Calculated properties

Formula & Space group & System & Method & Remark & Result \\
\hline
layered hexagonal (held flat) GaN with Sc on 8.33% of the cation sites & - & clamped to the wurtzite phase's (0001) plane at 0% biaxial strain, one quasi-random Ga44Sc4N48 cell & HSE06 on r2SCAN+rVV10 geometries & not checked against measurements & total energy relative to the wurtzite-structure film 515.0 meV per formula unit \\
single Al adatom at an Mn-substituted A-type step of Al(111), with every second edge atom replaced by Mn & - & - & transition-state theory on r2SCAN+rVV10 with PBEsol's prefactor & this method missed its lab check on barriers; the search for paths was incomplete; the adatom is partly embedded, or the surface buckles under it; the added element's arrangement is assumed & step-edge diffusion hop rate per path along the lower side of the step at 25 °C 11000 s⁻¹; step-edge diffusion hop rate per path along the lower side of the step at 100 °C 630000 s⁻¹; step-edge diffusion hop rate per path along the lower side of the step at 250 °C 6.2e+07 s⁻¹; step-edge diffusion hop rate per path along the lower side of the step at 400 °C 7.9e+08 s⁻¹ \\
InGaZnO4 in the amorphous phase & - & O atom (neighbours Ga at 1.87 Å (which has 5 O), Ga at 1.91 Å (4 O), In at 2.19 Å (5 O), In at 2.38 Å (6 O)), pristine, quenched model 3 & LAK ΔSCF on r2SCAN geometries & not checked against measurements; a learned potential made the glass & ΔE_B(O 1s) with respect to the pristine-film O average 0.65 eV \\
step in which adsorbed Al(CH3)3Br and adsorbed TiBr3 react to give adsorbed Al(CH3)2Br and adsorbed Ti(CH3)Br3 on Al-terminated Al3Ti(110) & - & - & rev-vdW-DF2 & close to its periodic image, so may depend on the cell's size; the saddle is only one stage's, and another may be higher; DFT didn't follow the whole path & Al-C bond length in the transition state (breaking bond) 2.02 angstrom; TS C···Ti distance (bond formation) 3.26 angstrom; rigid-slab imaginary frequency at the first-order saddle point, given as a positive number 20 cm⁻¹; net atomic Bader charges summed over the adsorbate in the transition state -1.70 e; zero-point energy correction to the forward activation energy 0.01 eV \\
the reaction CH3NC(CH3)NCH2* → CH3NC(CH3)NCH* + H* on Rh(111) & - & - & optB88-vdW//rev-vdW-DF2 & not checked against measurements & surface reaction energy ΔE, each adsorbate in its own cell 0.07 eV \\
free-standing (011) slab of nonpolar orthorhombic (Pbcn) Hf0.5Zr0.5O2 with 3 cation layers & - & hkl relative to a 4.9 Å × 5.7 Å × 5.2 Å cell, alternating Hf and Zr cation planes, unpassivated & r2SCAN+rVV10 & not checked against measurements; it may have no barrier to the lower form; only metastable & mean cation–anion bond length in cation layer 1 (numbered from the higher-vacuum-level side) 1.999 angstrom; mean cation–anion bond length in cation layer 2 (numbered from the higher-vacuum-level side) 2.072 angstrom; mean cation–anion bond length in cation layer 3 (numbered from the higher-vacuum-level side) 1.997 angstrom \\
reaction 4 Ir(C2H4)2Cp(g) + 7 SiH2Cl2(g) → Ir4Si5(s) + 4 CpH(g) + 2 SiCl2(g) + 8 C2H4(g) + 10 HCl(g) & - & - & ωB97M-V with measured sublimation enthalpies and rev-vdW-DF2's formation energy of the solid & this method missed its lab check & heat of reaction at 298 K (ΔH) 4.60 eV \\
one N atom replacing one O atom in amorphous In-Ga-Zn oxide (In:Ga:Zn atomic ratio 5:1:6) & - & Fermi level at E_c, reference states 1/2 N2 and 1/2 O2, first shell of the O site before defect formation: Zn 1.99 Å, In 2.05 Å, Zn 2.12 Å, In 2.31 Å & HSE06 hybrid DFT & a learned potential made the glass; not checked against measurements, and a related check on crystals missed; one site in one model & ΔE_f (charge +1) 5.57 eV; ΔE_f (charge -1) 4.41 eV \\
gaseous OEt & - & name: ethoxyl radical & ωB97X-D3(BJ) & a structure keeps a stray imaginary mode & energy of zero-point vibrations 1.759 eV; highest ν_harm 3149 cm⁻¹ \\
gas-phase oxidative addition Rh(C2H4)2(acac) + H2 → RhH2(C2H4)2(acac) & - & acac: acetylacetonate & PBE0-D3(BJ)//ωB97X-D3(BJ) & the same calculation in ωB97M-V missed its lab check on activation energies & activation enthalpy at 298 K relative to the separated reactants on the singlet surface 71.6 kJ/mol \\
quartz (SiO2) & P3_221 & Pb_Si center, lowest formation energy configuration for each q & r2SCAN meta-GGA & the supercell may bias an open shell's anisotropy; not checked against measurements & rate of change of the formation energy with equibiaxial tensile strain in (001), charge -1, Fermi level at the top of the valence band -122 meV/%; strain derivative of the defect formation energy for uniaxial stress along [100] (tensile strain positive), charge state -1, E_F at the VBM, minimum over defect orientations -84 meV/%; max. dE_f/dε over orientations (uniaxial stress ∥ [100], tensile ε > 0, q = -1, E_F = E_VBM) 2 meV/% \\
the reaction hfac* → CF2C(O)CHC(CF3)O* + F* on Ru(0001) & - & hfac: hexafluoroacetylacetonate & rev-vdW-DF2 & not checked against measurements & surface reaction energy ΔE, each adsorbate in its own cell -0.45 eV \\
(115)[1-10] symmetric tilt grain boundary in MoSi2 with the C11b structure & - & - & r2SCAN meta-GGA & - & largest interstitial site radius, taken to the nearest atomic centre rather than the atom's surface 2.04 angstrom \\
the reaction SiN* → N* + Si* on Al-terminated γ-TiAl(110) & - & - & r2SCAN+rVV10//rev-vdW-DF2 & not checked against measurements; the slab's lower magnetic state isn't used & surface reaction energy ΔE, each adsorbate in its own cell -0.17 eV \\
SiF3⁻(g) → SiF2⁻(g) + F(g) & - & - & ωB97M-V//ωB97X-D3(BJ) & not checked against measurements & energy of dissociation at 0 K 6.62 eV \\
slab model of the monoclinic HfO2 (100) surface (P21/c, free-standing, 6 cation layers) & - & 27 Å² surface cell, 2 H2O added to each of the top and bottom faces & r2SCAN+rVV10 & not checked against measurements & average bond length in cation layer 1 from the surface (averaged over both surfaces) 2.131 angstrom; average bond length in cation layer 2 from the surface (averaged over both surfaces) 2.125 angstrom; average bond length in cation layer 3 from the surface (averaged over both surfaces) 2.125 angstrom \\